{"compound": "InP with 5.5×10¹⁶ cm⁻³ Cd at +0.22% strain", "method": "effective-mass theory with HSE06 parameters and dopant level, in ionisation statistics", "freeze-out temperature [K]": 139}
{"compound": "GaAs:Ge ([Ge] = 1.5×10¹⁴ cm⁻³, ε = +0.6%)", "method": "effective-mass theory with HSE06 parameters and dopant level, in ionisation statistics", "freeze-out temperature [K]": 45.2}
{"compound": "GaP:Zn ([Zn] = 1×10¹⁴ cm⁻³, ε = +0.6%)", "method": "effective-mass theory with HSE06 parameters and dopant level, in ionisation statistics", "freeze-out temperature [K]": 69.6}
{"compound": "InP with 2×10¹⁴ cm⁻³ C at +0.6% strain", "method": "effective-mass theory with HSE06 parameters and dopant level, in ionisation statistics", "freeze-out temperature [K]": 57.2}
{"compound": "strained Si:As (N_As = 3×10¹⁴ cm⁻³, ε = −0.4%)", "method": "effective-mass theory with HSE06 parameters and dopant level, in ionisation statistics", "freeze-out temperature [K]": 53.6}
{"compound": "+0.45% strained GaP with Mg doping of 1.2 × 10¹⁶ cm⁻³", "method": "effective-mass theory with HSE06 parameters and dopant level, in ionisation statistics", "freeze-out temperature [K]": 114}